At the WC level, PtCuNi2 (P4/mmm) (remark: doubtful: it includes the strain energy of another functional's geometry) shows a formation energy referenced to the Pm-3m phases of PtNi<sub>3</sub> and PtCu<sub>3</sub> of 34.39 meV/atom.